intermetallic Zr4Al3 (space group P6/mmm), point defect V_Zr, Wyckoff multiplicity 2, site symmetry -6m2
functional: RPBE + dilute-defect thermodynamics
remark: the same calculation in r2SCAN missed its lab check on diffusion in compounds
effective defect formation energy E_f,eff from the local Arrhenius slope of concentration at 300 °C, stoichiometric compound: 3.47 eV
E_f^eff (300 °C, 0.2 at.% excess Al): 2.86 eV
E_f^eff (300 °C, 0.2 at.% excess Zr): 4.08 eV